First-principles data

La$_{3}$V$_{2}$N$_{6}$ (I4/mmm)
functional: r²SCAN
electrical resistivity due to phonon scattering at 300 K in the direction of highest conductivity (r²SCAN plus any spin-orbit coupling correction): 50.50 μΩ·cm

Ca2AgSi3 (Fmmm)
functional: r²SCAN
electrical resistivity due to phonon scattering at 300 K in the direction of highest conductivity (r²SCAN plus any spin-orbit coupling correction): 31.10 μΩ·cm